cubic Sn2Zn3Hg3Rh8 (space group Pm-3m, #221) | r2SCAN meta-GGA | shear modulus 57 GPa | Young's modulus 154 GPa
CdSiF6 (space group R-3) | r²SCAN+rVV10 | shear modulus 7 GPa | Young's modulus 20 GPa
monoclinic Au2NaAsP2 (space group C2/c, #15) | r²SCAN+rVV10 | shear modulus 22.5 GPa | Young's modulus 60.1 GPa
cubic BiEu3N (space group Pm-3m, #221) | r2SCAN meta-GGA | shear modulus 37.5 GPa | Young's modulus 92 GPa
rhombohedral Mo2Ti5C3N4 (space group R-3m, #166) | r2SCAN meta-GGA | shear modulus 208 GPa | Young's modulus 511 GPa
tetragonal ZnYSi (space group I-4m2, #119) | r2SCAN meta-GGA | shear modulus 66 GPa | Young's modulus 160 GPa
rhombohedral NbRbO3 (space group R3m, #160) | r²SCAN+rVV10 | shear modulus 33 GPa | Young's modulus 91 GPa
tetragonal TaRu2Si (space group I4/mmm, #139) | DFT (PBE) | shear modulus 80 GPa | Young's modulus 216 GPa
tetragonal RuCr2O6 (space group P42/mnm, #136) | DFT (PBE) | shear modulus 96 GPa | Young's modulus 252 GPa
tetragonal U2O2Te (space group I4/mmm, #139) | r2SCAN meta-GGA | shear modulus 47 GPa | Young's modulus 116 GPa
trigonal CaAs2O6 (space group P-31m, #162) | DFT (PBE) | shear modulus 63.2 GPa | Young's modulus 160 GPa
corundum-type In2O3 (space group R-3c, #167) | DFT (PBE) | shear modulus 59 GPa | Young's modulus 157 GPa; vs measured: In2O3 (phase not stated): Young's modulus = 160.03 GPa (film, 298 K, crystallised by plasma bombardment at -800 V bias, on glass, 30 nm indentation depth, nanoindentation)
orthorhombic In2NiTb (space group Cmcm, #63) | DFT (PBE) | shear modulus 39.1 GPa | Young's modulus 101 GPa
cubic CrCu4Br7 (space group F-43m, #216) | r²SCAN+U | shear modulus 10 GPa | Young's modulus 27 GPa
orthorhombic CoNbAs (space group Pnma, #62) | DFT (PBE) | shear modulus 81 GPa | Young's modulus 214 GPa
orthorhombic SnPt5 (space group Cmmm, #65) | DFT (PBE) | shear modulus 48 GPa | Young's modulus 134 GPa
orthorhombic GaSmSb2 (space group C2221, #20) | r2SCAN meta-GGA | shear modulus 38.2 GPa | Young's modulus 96 GPa
alpha-BeSO4 | r²SCAN+rVV10 | shear modulus 38 GPa | Young's modulus 87 GPa
monoclinic ZnBa2Br4F2 (space group Pm, #6) | r2SCAN meta-GGA | shear modulus 14 GPa | Young's modulus 37 GPa
orthorhombic Mn2O4H (space group Pmn21, #31) | r²SCAN+rVV10 | shear modulus 43 GPa | Young's modulus 115 GPa
orthorhombic Os2PrB2 (space group Fddd, #70) | DFT (PBE) | shear modulus 62 GPa | Young's modulus 167 GPa
hexagonal YLi4Cl5 (space group P63/mmc, #194) | r2SCAN meta-GGA | shear modulus 28.1 GPa | Young's modulus 68 GPa
tetragonal PbInTi8 (space group P4/m, #83) | r2SCAN meta-GGA | shear modulus 55 GPa | Young's modulus 142 GPa
monoclinic YLi2RbF6 (space group P21/m, #11) | r2SCAN meta-GGA | shear modulus 29 GPa | Young's modulus 73 GPa
tetragonal Ir2ErSi2 (space group P4/nmm, #129) | DFT (PBE) | shear modulus 62.1 GPa | Young's modulus 168 GPa
CaPtGe3 (space group I4mm) | r2SCAN meta-GGA | shear modulus 28 GPa | Young's modulus 78 GPa
half-Heusler BiPdY | r²SCAN+rVV10 | shear modulus 44 GPa | Young's modulus 113 GPa
tetragonal Cr2GdSi2 (space group I4/mmm, #139) | r2SCAN meta-GGA | shear modulus 69 GPa | Young's modulus 169 GPa
La4Pt11Au3 (space group R-3m) | r2SCAN meta-GGA | shear modulus 54 GPa | Young's modulus 145 GPa
orthorhombic K2CmF6 (space group Immm, #71) | r2SCAN meta-GGA | shear modulus 20 GPa | Young's modulus 52 GPa
hexagonal BiRhTb (space group P-62m, #189) | r2SCAN meta-GGA | shear modulus 44 GPa | Young's modulus 115 GPa
hexagonal AlNiCe (space group P-62m, #189) | DFT (PBE) | shear modulus 40.6 GPa | Young's modulus 106 GPa